First-principles data

HSE06 hybrid DFT gives Na3In3TeS8 (R-3m) a calculated direct gap E_g^dir of 2.35 eV, a calculated electronic band gap E_g with SOC included of 1.87 eV and a calculated min. direct gap (incl. SOC) of 2.29 eV.
r2SCAN meta-GGA predicts that Y4Hf3O12 (P-1) has a B_0 of 175 GPa.